| formula | symmetry | system | method | result |
|---|---|---|---|---|
| ZrPt2Se4Te2 | P3m1 | neutral Zr-on-Pt antisite (next to 3 Se and 3 Te), 36-atom cell, from the pure elements | r²SCAN+D3(BJ) | E_f -1.6 eV |
| rhombohedral Cs4KH5 | R-3m | - | DFT-LDA | volume 27 Å^3/atom |
| (10-10)-oriented rhombohedral Sc4Ag2InAl surface | R-3m | 5.6 Å film | GGA-PBEsol | surface energy 1.4 J/m^2 |
| MnHfSb2 | P-3m1 | (10-10) surface, 13.7 Å film | GGA-PBEsol | electronic density of states near the Fermi level (within about 0.2 eV) 0.647 states/eV per atom; spin polarization P close to the Fermi level -1.65 %; largest local magnetic moment (spin contribution) 3.521 Bohr magnetons |